{"formula": "gas-phase insertion pathway from HfI4 + SiF2 to Hf(SiF2I)I3", "xc": "collision-limit rate theory on CCSD(T)//ωB97X-D3(BJ)", "remark": "the same calculation in ωB97M-V missed its lab check on rates; no saddle was found, and the real rate may be far lower; may be far slower at low pressure; the bond is only partly broken in the product", "log10 of an upper limit on the rate constant (cm³ molecule⁻¹ s⁻¹) at 100 °C in the high-pressure limit": -9.7, "log10 of an upper limit on the rate constant (cm³ molecule⁻¹ s⁻¹) at 200 °C in the high-pressure limit": -10.1, "log10 of an upper limit on the rate constant (cm³ molecule⁻¹ s⁻¹) at 300 °C in the high-pressure limit": -10.6, "log10 of an upper limit on the rate constant (cm³ molecule⁻¹ s⁻¹) at 400 °C in the high-pressure limit": -11.0}
{"formula": "non-crystalline In–Ga–Zn oxide with [In]:[Ga]:[Zn] = 5:1:6", "case": "In atom (with a share of the trapped electrons; neighbours O at 2.05, 2.18 and 2.18 Å; nearest metal In at 2.89 Å; 1.56 Å from the defect) at an O vacancy (charge 0; the missing O was bonded to 2 In and 2 Zn; nearest metals In at 1.6 Å, In at 1.9 Å, Zn at 2.3 Å, Zn at 2.7 Å and Zn at 2.9 Å)", "xc": "LAK ΔSCF on r²SCAN geometries", "remark": "not checked against measurements; a learned potential made the glass", "In 3d XPS binding energy shift vs. the mean over In atoms in the defect-free film [eV]": -0.67}
{"formula": "MgZn3Se4", "sg": "P-43m", "case": "I on Se's site, an ordered alloy, with the pure elements as reservoirs", "xc": "rev-vdW-DF2 with HSE06 band edges", "remark": "not converged with the cell's size; not checked against measurements", "defect formation energy with EF halfway between the VBM and CBM [eV]": 0.69, "most stable charge state with the Fermi level at midgap [e]": 1}
{"formula": "amorphous In-Ga mixed oxide with a molar In-to-Ga ratio of 3:1", "case": "O atom (bonded to 4 In; 3.89 Å from the defect) at an O vacancy with one H 3.2 Å away (charge -1; as H on metal; the missing O was bonded to 4 In; the metals nearest to the vacant site are In at 1.8 Å, In at 1.8 Å, In at 2.4 Å, In at 3.8 Å and In at 3.8 Å)", "xc": "LAK on r²SCAN geometries", "remark": "such values missed their lab check; a learned potential made the glass; metals trap two of the electrons, and in HSE06 such forms are almost never as stable as charge +1; the sign means little, as η is near 1", "NQCC C_Q for ¹⁷O [MHz]": 2.04}